At the RPBE level, a sheet of Pt3SeS5 (isotropic in-plane strain of +2.25%) (remark: doubtful) shows an electron affinity (EA) of 4.42 eV.
According to PBEsol, BaFe2S4 (P6_322, No. 182) (ε_[11-20] = -1%, uniaxial) has a largest atomic spin magnetic moment of 2.690 μ_B, a strain-induced change in total energy of 0.392 meV per atom and a uniaxial stress σ (positive in tension) of -0.430 GPa.
According to LDA, ScV (R-3m, No. 166) (remark: doubtful) has a calculated energy band gap of 0.00 eV.
At the PBE level, LaYSc2O6 (R32) shows a calculated smallest direct gap of 4.010 eV.